Simulation summary

HSE06 run on Ba2LaTi2O7 (space group I4/mmm), neutral O vacancy (site 3 of 3), 24-atom cell, from the pure elements (remark: doubtful: it includes the strain energy of another functional's geometry) finished: ΔEf = 5.85 eV
GGA-PBEsol run on Hf2 Mo1 Zn2 (space group No. 65), (100) slab, 7.3 Å film finished: work function φ = 3.87 eV
r²SCAN run on BaGe2As2 (space group P42mc), Se substituting for As, 1 in 16 finished: substitution energy = -0.18 eV
HSE06+D3 run on B2TeSeS2 (space group P-1) finished: atomic volume = 26.4 Å³/atom
mBEEF run on NbRuAl2 (space group P4/mmm), Cd substituting for Al, 25% Cd finished: electronic density of states near the Fermi level (within about 0.4 eV) = 0.635 states/eV per atom
r²SCAN+D3(BJ)-ATM run on Mo1 Zn3 (space group No. 194), (0001) slab, 4.4 Å film finished: specific surface energy = 1.85 J/m^2
QSGW run on cubic calcium metasilicate perovskite (space group No. 221) finished: calculated largest eigenvalue gap in the neighborhood of the Fermi level = 7.691 eV, calculated HOMO-LUMO energy gap ΔEHL = 7.691 eV
rev-vdW-DF2 run on Sc3Ir3Ge2Si (space group P31m), neutral Ir vacancy, 27-atom cell finished: electronic density of states near the Fermi level (within about 0.4 eV) = 0.428 states/eV per atom
MS-PBEl run on tin diselenide (SnSe2) (space group No. 166), two-dimensional crystal, 1 layer finished: EA = 4.98 eV; vs experiment: SnSe2 (P-3m1): electron affinity = 5.18 eV (n-type)
GGA-PBEsol run on FrCsAu6Se4 (space group C2/m) (remark: doubtful) finished: electron effective mass m* = 0.32 m0
rVV10 run on 1T-vanadium diselenide, In_V center, 1 in 9 finished: cell length a = 3.489 Å, lattice parameter c = 6.045 Å, mean dopant–neighbour distance over the 6 closest atoms = 2.732 Å, volume change per atom = 1.949 %
HISS run on CsVMo2O8 (space group P-3m1), (10-10) surface, 14.7 Å film finished: EA = 3.35 eV
WC run on Hf2 Zr7 (space group No. 189), (10-10) slab, 7.5 Å film (remark: doubtful: it includes the strain energy of another functional's geometry) finished: specific surface energy = 1.96 J/m^2
r²SCAN run on Cd2Hg3S3Se2 (space group Imm2), (010) surface, 8.5 Å film finished: EA = 4.63 eV
r²SCAN+SOC run on Pd2 W1 (space group No. 71), (100) slab, 6.9 Å film finished: work function φ = 4.68 eV
HSE06 run on Hf5 Si3 (space group No. 193), Bi_Si center, 1 in 12 finished: substitution energy = 2.12 eV
GGA-PBEsol run on Al2 C1 Ta3 (space group No. 213), (001) slab, 8.8 Å film finished: specific surface energy = 3.09 J/m^2
HSE06 run on Ag3 Al2 Zn3 (space group No. 12), neutral Al_Ag center (14-fold site), 32-atom cell finished: electronic density of states near the Fermi level (within about 0.4 eV) = 0.203 states/eV per atom
GGA-PBEsol run on Ba5Se4Te (space group I4/m) finished: E_f = -2.00 eV per atom
r²SCAN+rVV10 run on Cr2AlC (space group R3m), Ti substituting for Cr (site 2 of 2), 1 in 14 finished: substitution energy = -1.40 eV
mBEEF run on Ga1 N1 Sc2 Zr1 (space group No. 123), neutral V_Sc center, 30-atom cell, from the pure elements (remark: doubtful: it includes the strain energy of another functional's geometry) finished: ΔEf = 1.52 eV
PBEsol+DMFT run on Cu1 Fe1 O3 S1 Sr2 (space group No. 129), (100) slab, 5.8 Å film finished: maximum PM-phase persistent d-shell moment = 4.709 μB, instantaneous d-shell moment (maximum over sites) = 4.736 μB
B1WC run on In1 Si1 Te3 (space group No. 162) finished: calculated largest eigenvalue gap in the neighborhood of the Fermi level = 1.176 eV, calculated HOMO-LUMO energy gap ΔEHL = 1.176 eV
GGA-PBEsol run on Ca9In4N (space group P-1) finished: electronic density of states near the Fermi level (within about 0.4 eV) = 0.688 states/eV per atom